First-principles data

Formula; Symmetry; Case; Theory; Remark; Result; measured
Zn5Se4Te; I-4m2, no. 119; +2% biaxial strain parallel to (100), zero out-of-plane strain; PBE+D3(BJ); -; "total energy per atom referenced to zero strain 8.080 meV atom⁻¹; average of the two in-plane principal stresses (tension taken as positive) 2.569 GPa"; -
PbCdTe2; R-3m; +1% biaxial strain in the (11-20) plane; PBEsol; -; "unit cell dimension c 21.65 Å; crystallographic density Dx 7.913 g/cm^3; mean distance to the closest neighbouring atom 3.055 Å; d_min(Te–first shell) 3.004 Å; longest center-to-vertex distance in the Te coordination polyhedron 3.222 Å; relative change in the (11-20) interplanar spacing -0.957 %"; -
W2NbMoGe2Si6; Pm, no. 6; (001)-plane biaxial strain: -1%; PBEsol; -; "longest center-to-vertex distance in the W coordination polyhedron 2.743 Å; relative change in the (001) interplanar spacing 0.433 %"; -
GeSiO4; C2, no. 5; +1.5% uniaxial deformation along [001]; PBEsol; -; average volume per atom 16.7 Å³ per atom; -
Ca2Si3C; R32, no. 155; -; PBE; -; average volume per atom 17.9 Å³ per atom; -
CuAl2; I4/mmm; -; PBE; -; "crystallographic density Dx 4.407 g/cm^3; mean distance to the closest neighbouring atom 2.648 Å; unit-cell edge length a 2.774 Å; unit cell dimension c 11.50 Å; mean distance d_avg of the 14 nearest atoms from the Cu site 2.866 Å"; "a = 4.04, c = 5.8 Å (θ', metastable precipitate in Al matrix); CuAl2 (θ, tetragonal, I4/mcm): density 4.34 g/cm³"
In2AlSb2As; P3m1, no. 156; (0001)-plane biaxial strain: -1.2%; PET-MAD-S 1.6 (machine-learned potential); -; lowest zone-centre optic mode frequency (negative when imaginary) 33.47 cm⁻¹; -
Li4CoZnIn2; R3m, no. 160; -; WC; -; calculated band gap Eg 0.00 eV; -
L12 Pt3Ag; Pm-3m, no. 221; (110)-plane biaxial strain: +1%; PBEsol; doubtful; average vF 3.978 10⁵ m/s; -
Hg3SSeTe; P3m1, no. 156; (0001)-plane biaxial strain: +1.6%; revPBE; -; "total energy per atom referenced to zero strain 3.430 meV atom⁻¹; average of the two in-plane principal stresses (tension taken as positive) 1.079 GPa"; -
Sr2LaTaAs4; C2/m, no. 12; -; PBEsol; -; average volume per atom 25.6 Å³ per atom; -
NiAgCu; I4mm, no. 107; at 3 GPa; r2SCAN+rVV10; -; "density of electronic states g(E) within roughly 0.2 eV on either side of the Fermi level 0.582 states/eV per atom; average vF 4.779 10⁵ m/s"; -